[DFT (LDA)] cubic LiLuNiSn (F-43m): elastic stiffness coefficient c44 = 83.85 GPa, Poisson's ratio (Voigt–Reuss–Hill average) = 0.219, longitudinal sound velocity vl (polycrystalline) = 4.596 km s⁻¹, transverse sound velocity vt of the polycrystalline aggregate = 2.756 km s⁻¹, ΘD (elastic) = 363.5 K
[PET-MAD-S 1.6 (machine-learned potential)] trigonal Sn2GeSTe2 (P3m1): elastic stiffness coefficient c44 = 25.51 GPa, Poisson's ratio (Voigt–Reuss–Hill average) = 0.234, longitudinal sound velocity vl (polycrystalline) = 3.011 km s⁻¹, transverse sound velocity vt of the polycrystalline aggregate = 1.774 km s⁻¹, ΘD (elastic) = 190.5 K